r2SCAN+rVV10 gives La$_2$ThBi$_3$ in Immm, #71 a D$_{calc}$ of 8.92 g/cm³, a cohesive energy of 4.90 eV/atom and a density of states at the Fermi energy of 0.39 per eV per atom. r2SCAN predicts that Y$_2$Pd$_6$B in Fm$\bar{3}$m, #225 has a D$_{calc}$ of 9.43 g/cm³, a decomposition energy (negative if stable) of 5 meV atom⁻¹, a cohesive energy of 5.18 eV/atom and a density of states at the Fermi energy of 1.07 per eV per atom. r2SCAN gives ordered Cs$_{0.2}$K$_{0.8}$F in I4/m, #87 a D$_{calc}$ of 3.10 g/cm³, a decomposition energy (negative if stable) of 26 meV atom⁻¹ and a cohesive energy of 3.74 eV/atom. r2SCAN gives Y$_3$Cu$_4$Sn$_4$ in Immm, #71 a D$_{calc}$ of 7.31 g/cm³, a decomposition energy (negative if stable) of -16 meV atom⁻¹, a cohesive energy of 4.28 eV/atom and a density of states at the Fermi energy of 0.21 per eV per atom. r2SCAN gives HfSiSe in P4/nmm a D$_{calc}$ of 8.20 g/cm³, a decomposition energy (negative if stable) of -36 meV atom⁻¹, a cohesive energy of 5.62 eV/atom and a density of states at the Fermi energy of 0.17 per eV per atom. Experimentally, it has a density of 8.65 g/cm³ (tetragonal, X-ray density). r2SCAN gives MgNbN2 in I41/amd a D$_{calc}$ of 5.89 g/cm³, a cohesive energy of 5.68 eV/atom and a density of states at the Fermi energy of 0.22 per eV per atom. r2SCAN predicts that LiZnAlF$_6$ in P$\bar{3}$1c, #163 has a D$_{calc}$ of 3.95 g/cm³, a decomposition energy (negative if stable) of 0 meV atom⁻¹ and a cohesive energy of 4.62 eV/atom. r2SCAN gives KTlZn$_2$F$_6$ in Fm$\bar{3}$m, #225 a D$_{calc}$ of 5.94 g/cm³, a decomposition energy (negative if stable) of 1 meV atom⁻¹ and a cohesive energy of 3.71 eV/atom. r2SCAN gives La6O8(O2) in P-1 a D$_{calc}$ of 6.12 g/cm³ and a cohesive energy of 6.71 eV/atom. r2SCAN+rVV10 predicts that ZrBeSi in P6$_3$/mmc, #194 has a D$_{calc}$ of 4.91 g/cm³, a decomposition energy (negative if stable) of -105 meV atom⁻¹, a cohesive energy of 5.69 eV/atom and a density of states at the Fermi energy of 0.12 per eV per atom. Experimentally, ZrBeSi (P63/mmc) has a density of 4.95 g/cm³ (filled NiAs type, X-ray diffraction). r2SCAN gives YTh$_3$O$_4$Te$_4$ in P4mm, #99 (non-spin-polarized) a D$_{calc}$ of 8.39 g/cm³, a cohesive energy of 6.34 eV/atom and a density of states at the Fermi energy of 0.385 per eV per atom. r2SCAN gives ScMg$_2$ in P$\bar{3}$m1, #164 a D$_{calc}$ of 2.18 g/cm³, a decomposition energy (negative if stable) of 38 meV atom⁻¹, a cohesive energy of 2.48 eV/atom and a density of states at the Fermi energy of 0.69 per eV per atom.